Hf-for-W substitution in amorphous WSi2 (averaged over sites) was studied in RPBE on r2SCAN geometries (remark: not checked against measurements; a learned potential made the glass; other atoms move most in some hops; only 2 sites gave a value; sites were chosen for an easy hop of the host's atom), where its vacancy-hop activation energy relative to W self-diffusion (migration barrier difference minus binding energy) equals -1.41 eV.